We ran HSE06 on r2SCAN geometries on SiGe (space group F-43m) doped with V to 1.5×10²¹ cm⁻³ (6.25% substitution of Ge) (ordered alloy, periodically repeated neutral dopants, lattice constants fixed at the undoped r2SCAN values, no SOC) (remark: not checked against measurements; its carriers are neither clearly free nor bound) and found that its height of the L valley above the bottom of the conduction band in the pure host is 0.426 eV.